First-principles data

| Formula | System | Theory | Remark | Breaking C-H bond distance at the TS [Å] | Transition-state H–O distance for the bond being formed [Å] | ν‡ (magnitude of the imaginary frequency, fixed slab) [1/cm] | net QTAIM charge on the adsorbate in the transition state [e] | ZPE correction to the forward barrier [eV] |
|---|---|---|---|---|---|---|---|---|
| reaction Ru(C2H5)Cp(CO)2* + O* → Ru(C2H4)Cp(CO)2* + OH* on Ru(10-15) precovered with 5.9 O per nm² | surface cell area 1.69 nm² | rev-vdW-DF2 | the layer rearranges into a higher form than its reference, and a lower one may exist; the search may have missed a lower arrangement of the layer | 1.39 | 1.25 | 1627 | -1.51 | -0.23 |